PBEsol run on ZrTi3V6Ir2 in R3m finished: B_0 = 198 GPa
r2SCAN+rVV10 run on HfTe4 in P4/mcc, (110) surface, 9.2 Å thin film finished: ionization potential (IP) = 5.0 eV
HSE06 run on Ra2TeF2 in I4/mmm, Sb substituting for Te, 1 of 5 replaced (remark: doubtful: the run may have ended in a false, metastable or unconverged electronic or spin state) finished: calculated largest energy gap near the Fermi level = 2.341 eV
r2SCAN run on Nb2WRh3Al6 in Cmmm finished: density of states N(E) averaged over approximately E_F ± 0.4 eV = 0.403 states/eV per atom, arithmetic mean of the Voigt and Reuss shear moduli = 90.08 GPa, VRH-averaged elastic modulus E = 232.7 GPa, excess enthalpy over a mechanical mixture of P4/mmm NbRhAl2 and P4/mmm WRhAl2 = -6.364 meV/atom, VRH Poisson's ratio = 0.292, longitudinal sound speed in the polycrystalline material = 6.216 km s⁻¹
HSEsol run on HfSnPtSe6, neutral Hf antisite on the Sn site in a sheet, supercell of 36 atoms finished: ionization potential (IP) = 6.3 eV
r2SCAN+D3(BJ) run on Ga4Te2SeS, 2D form finished: ionization potential (IP) = 5.7 eV
PBEsol run on HfTi3C2N2 in P4mm finished: density of states N(E) averaged over approximately E_F ± 0.4 eV = 0.282 states/eV per atom
r2SCAN run on LaAgCdP2 in P3m1, Co substituting for Ag, 1 in 9 finished: a = 4.287 Å, cell length c = 7.032 Å, avg. dopant–NN distance (7 neighbors) = 2.837 Å, volumetric strain based on volume per atom = -0.698 %
optB88-vdW run on Hf3Ir5B2 in P4/mbm, Pd substituting for Ir (12-fold site), dopant: Pd, 5% finished: density of states N(E) averaged over approximately E_F ± 0.4 eV = 0.351 states/eV per atom
MS1 run on CuZn3Ga in Cmcm (remark: doubtful: it includes the strain energy of another functional's geometry) finished: enthalpy of formation = 0.0 eV atom⁻¹
vdW-DF-cx run on Y5Ni2Te in Fmmm, Se substituting for Te, 1 of 4 replaced (remark: doubtful: it includes the strain energy of another functional's geometry) finished: energy of substitution = -0.5 eV
LDA run on Zr2PdS4 in I41/amd finished: calculated E_LUMO − E_HOMO = 0.000 eV
r2SCAN run on Zr3SnN in Cmcm, (100) surface, 5.1 Å thin film finished: calculated band-gap energy = 0.0 eV
PBEsol run on ordered Cd0.2Hg0.8Te in I-4m2, (100) surface, 6.9 Å thin film finished: γ_surf = 0.2 J m-2
r2SCAN+rVV10 run on TaFeTe2 in P3m1, 2D form, 3-layer-thick film finished: work function φ = 4.4 eV
PBEsol run on CrFe2Pt9 in P4/mmm, neutral Fe vacancy, supercell of 48 atoms (remark: not the ground state) finished: density of states N(E) averaged over approximately E_F ± 0.4 eV = 1.082 states/eV per atom, spin polarisation in the vicinity of the Fermi level = 1.98 %, total spin moment m_s of the cell = 41.09 Bohr magnetons, largest atomic spin magnetic moment = 3.338 Bohr magnetons